DFT results

## ZrO2 in the tetragonal P42/nmc phase with 6.25% titanium substitution on the cation sublattice, εxx = εyy = +2% referred to the polar phase's (111) plane, this phase's own lowest-energy orientation, one SQS realization, Zr30Ti2O64
r2SCAN+rVV10 results
average Bader charge of Ti: 2.35 e
average Bader charge of Zr: 2.69 e
average Bader charge of O: -1.34 e